Computed values

sinoite (Si2N2O), v_N center, charge +3; r2SCAN (remark: such values missed their lab check; metastable, as the same atoms form a lower defect; a lower, rearranged state exists; the frozen core may make Si's shifts 10 to 20% too large); initial-state Si 2p core-level shift ΔE_B with respect to the perfect crystal for the atom at 2.2 Å from the defect centre 2.93 eV; initial-state Si 2p core-level binding-energy shift relative to the perfect crystal, averaged over 2 atoms 2.7 Å from the defect center 2.58 eV; initial-state Si 2p core-level shift ΔE_B with respect to the perfect crystal for the atom at 3.2 Å from the defect centre 1.53 eV; initial-state Si 2p core-level shift ΔE_B with respect to the perfect crystal for the atom at 3.3 Å from the defect centre 1.81 eV; initial-state Si 2p core-level shift ΔE_B with respect to the perfect crystal for the atom at 3.5 Å from the defect centre 1.86 eV
Rh(acac) + H2S → RhH(acac)(SH) (oxidative addition, gas phase), acac: acetylacetonate; ωB97X-D3(BJ); d(S–H) of the reacting bond in the second reactant 1.34 Å; Mayer bond order of the second reactant's reacting sulfur–hydrogen bond 0.99; Hirshfeld (stockholder) charge of sulfur in the second reactant -0.13 e
In-Ga-Zn oxide (amorphous, 2:1:3 metal atomic ratio), Ga atom (bonded to 4 O; 3.50 Å from the defect) at an O vacancy holding one H (charge -1; as H on metal; the missing O was bonded to 1 Ga and 3 Zn; nearest metals Ga at 1.8 Å, Zn at 1.9 Å, Zn at 2.5 Å, Zn at 2.9 Å and Zn at 3.3 Å); r2SCAN (remark: such values missed their lab check; a learned potential made the glass; it may ionize in a larger cell; metals trap two of the electrons, and in HSE06 such forms are almost never as stable as charge +1; the sign means little, as η is near 1); nuclear quadrupole coupling constant C_Q of ⁷¹Ga -5.4 MHz; asymmetry parameter η of the electric field gradient tensor 0.96
vapor-phase abstraction reaction of Al(C2H5)3 with oxygen atoms producing Al(C2H4)(C2H5)2 and OH; transition-state theory with Eckart tunneling on PW6B95-D3(BJ)//ωB97X-D3(BJ) (remark: in ωB97M-V at 300 °C it's limited by collisions, so only an upper bound; overstated, as the saddle lies below the reactants; the pair may be trapped as a complex); log10 of the high-pressure-limit rate constant (cm³ molecule⁻¹ s⁻¹) at 100 °C -9.2; log10 of the high-pressure-limit rate constant (cm³ molecule⁻¹ s⁻¹) at 200 °C -9.2; log10 of the high-pressure-limit rate constant (cm³ molecule⁻¹ s⁻¹) at 300 °C -9.1; log10 of the high-pressure-limit rate constant (cm³ molecule⁻¹ s⁻¹) at 400 °C -9.1
pristine (111) facet of Al, ordered monolayer of the amine C8H19N (R-NH2 → RNH2*, R = octyl), 4.15 molecules per nm², 2 per cell; rev-vdW-DF2 (remark: this kind of calculation missed its lab check; such tilts were far too large); average tail tilt angle from the surface normal 42.5 deg
reaction AlH(acac)* → Al(acac)* + H* on Al/Cu-terminated η2-CuAl(001) (axes b < c < a), acac: acetylacetonate; optB88-vdW//rev-vdW-DF2 (remark: the same calculation in rev-vdW-DF2 missed its lab check); activation energy from the adsorbed reactant 1.22 eV
o-HfO2 (No. 29), F_O–Mg_Hf complex, charge 0, spin 1/2, on the O site with 3 Hf at a mean 2.10 Å, about C1 symmetry, nucleus: Hf with 7 O at 2.02 to 2.27 Å, 2.27 Å from the atom with the most spin; r2SCAN on HSE06 geometries (remark: this charge is never the stable one; the electron may be partly the host's own; the isotropic part lacks core polarization); ¹⁷⁷Hf Fermi contact hyperfine interaction -14.5 MHz; ¹⁷⁷Hf anisotropic hyperfine parameter b (A∥ = a + 2b) -0.46 MHz
(100)-oriented LiF surface, ligand transfer F* + CF3COOH → CF3COO* + HF, which hands CF3COO to a top Li atom (originally bonded to 5 F), 1.18 nm² cell; ωB97M-V//r2SCAN+rVV10 (remark: r2SCAN+rVV10 missed its lab check on barriers; a lower path may exist; no saddle was found; the barrier may be largely the molecule's release from another site; the ligand ends on another atom); intrinsic activation energy (relative to the adsorbed reactant) 0.89 eV
stibnite Sb2S3 (Pnma), As on Sb's site, on the 4c site with 5 S neighbours at a mean 2.70 Å, with the pure elements as reservoirs; rev-vdW-DF2 with HSE06 band edges (remark: not checked against measurements); defect formation energy E^f for a mid-gap Fermi level 0.38 eV; equilibrium charge state for a mid-gap Fermi level 0.00 e
in-plane C_Se + V_Se pair in a suspended 2H-MoSe2 monolayer; dielectric-dependent range-separated hybrid r2SCAN (remark: a charge is only barely stable); thermodynamically stable charge state with the Fermi level at mid-gap 0.00 e; largest stable q (signed) 1 e; lower limit of the stable charge-state range -2 e
OH-terminated anatase TiO2(001) with 4.7 terminal OH groups per nm², reaction O-Ti(OiPr)3* + H2O → O-Ti(OH)(OiPr)2* + iPrOH (co-reactant's ligand exchange; following O-H* + Ti(OiPr)4 → O-Ti(OiPr)3* + iPrOH; the grafted Ti is bonded to one O and one OH of the surface), 1.28 nm² cell; RPBE//r2SCAN+rVV10 (remark: r2SCAN+rVV10 missed its lab check on barriers; a higher saddle may lie on the way; a lower path may exist; other bonds change too; the saddle covers only a later part of the step; the saddle covers only part of the step); reverse activation barrier measured from the adsorbed final state 0.10 eV
A-type La2O3, Al_La–H_i complex, charge +1, atom: O with 1 H at 0.98 Å and 5 La at 2.60 to 2.82 Å, 1.0 Å from the defect; HSE06 ΔSCF on r2SCAN geometries (remark: such values missed their lab check); O 1s BE shift referenced to the same crystallographic site in the pristine host 2.67 eV; O 1s BE shift referenced to the mean over O sites in the pristine host 2.41 eV
homogeneous gas-phase reaction of the Mo(N(CH3)2)4 precursor with SiH2Cl2 (silylated product Mo(N(CH3)2)3(SiHCl2), byproduct HN(CH3)2); transition-state theory with Eckart tunneling on r2SCAN-D4//ωB97X-D3(BJ) (remark: not checked against measurements; part of the path wasn't followed, so the barrier may be higher); log10 of the high-pressure-limit rate constant (cm³ molecule⁻¹ s⁻¹) at 100 °C -29.0; log10 of the high-pressure-limit rate constant (cm³ molecule⁻¹ s⁻¹) at 200 °C -26.0; log10 of the high-pressure-limit rate constant (cm³ molecule⁻¹ s⁻¹) at 300 °C -24.1; log10 of the high-pressure-limit rate constant (cm³ molecule⁻¹ s⁻¹) at 400 °C -22.7
Si DB backed by three Si atoms near the Si(001)/HfO2 interface, 0.7 Å into the Si from interface 2, the lower (001) face of Si against HfO2, total charge 0, reaction: Si-H + HF → Si-F + H2; r2SCAN + transition-state theory with a kT/h prefactor (remark: one path at one site in one model; not checked against measurements); common logarithm of the forward rate coefficient in s⁻¹, with zero-point correction, at 125 °C -5.4; common logarithm of the forward rate coefficient in s⁻¹, with zero-point correction, at 400 °C 2.3; log10(k_rev/s⁻¹) with zero-point energy correction at 125 °C -16.8; log10(k_rev/s⁻¹) with zero-point energy correction at 400 °C -4.4
reactant adduct in the vapor-phase protolysis step Nb(CH3)3Cl2 + N2H4 → Nb(NH2NH)(CH3)2Cl2 + CH4, singlet; PBE0-D3(BJ)//ωB97X-D3(BJ) (remark: not checked against measurements); ΔH(298 K) relative to separated reactants -55.4 kJ mol⁻¹
α-quartz SiO2, Al_Si–K_i complex, charge +1, spin 1/2, about C1 symmetry, nucleus: O with 2 Si at 1.61 to 1.62 Å, 2.56 Å from the atom with the most spin; r2SCAN on HSE06 geometries (remark: HSE06, which gave the structure, may spread the hole too far); e²qQ/h for ¹⁷O -4.59 MHz; N↑ − N↓ in the atom's Voronoi cell 0.070 electrons
rutile SnO2 (P42/mnm), Co on Sn's site, in its lowest form at each charge; r2SCAN (remark: the spin is unsure; not checked against measurements); Ω_rel for q = +1 with E_F at the valence-band maximum -10.3 Å^3; trace of the relaxation volume tensor for q = +1, E_F at the CBM -1.8 Å^3
In-Ga-Zn oxide (amorphous, 10:1:1 metal atomic ratio), O atom (bonded to 3 In at 2.11 to 2.27 Å), defect-free, quenched sample 7; r2SCAN with semicore states (remark: such values missed their lab check; a learned potential made the glass); electric quadrupole coupling constant C_Q of the O-17 nucleus -3.12 MHz
one Pd atom on free-standing monolayer 1H-MoS2 with one S vacancy in the upper face, at 6% biaxial tension, where it lands from below; r2SCAN+rVV10; QTAIM charge of Pd 0.19 e; Hirshfeld atomic spin moment, Pd 0.01 μ_B; N↑ − N↓ 2 μ_B; d_min(Pd–S) 2.29 Å; d_min(Pd–Mo) 2.85 Å
hafnium zirconium oxide (HfZrO4) (No. 7), Sc_Hf–Y_Hf complex, an ordered alloy, in its lowest form at each charge; HSE06 (remark: not checked against measurements); lowest eigenvalue of the elastic dipole tensor in charge state 0 (positive for lattice expansion) 9.4 eV; middle principal value of the elastic dipole tensor P_ij at q = 0 (positive = expands the crystal) 17.4 eV; largest eigenvalue of the defect force-dipole tensor at charge 0 (positive when the defect expands the lattice) 23.5 eV
interstitial H in amorphous In-Y-O with an In/Y atomic ratio of 5/1, mean over 4 sites with 2 In around the hydroxyl's O, Fermi level at the conduction band minimum, against ½H2; HSE06 (remark: a learned potential made the glass; not checked against measurements); E^f (q = +1) -0.74 eV
the transition state of the gas-phase protolysis MoHCp2F + HF → MoCp2F2 + H2, singlet path; ωB97X-D3(BJ); breaking Mo–H bond length 2.34 Å; Mayer bond order of the breaking Mo–H bond 0.24; breaking H–F bond length 1.59 Å; Mayer bond order of the breaking H–F bond 0.09; Mo-F distance (forming bond) 2.62 Å; forming-bond Mo-F Mayer BO 0.32
gallium arsenide (GaAs), v_As–H_i complex, net spin 1 μB at charge -1 and 0 μB at charge -2; HSE06 (remark: one charge is never the lowest (negative U); the same atoms are lower as another defect; one vibration describes it poorly; from an extrapolated curve; such barriers missed their lab check, and real ones can be far lower); classical thermal barrier for hole capture from the 1D configuration-coordinate model, starting charge state -2 1.50 eV
titanium silicide (TiSi2) (No. 63), Li_Si center, the lowest of the inequivalent sites; optB86b-vdW on r2SCAN geometries (remark: not checked against measurements); solution energy of Li relative to bulk Li and bulk Si 0.16 eV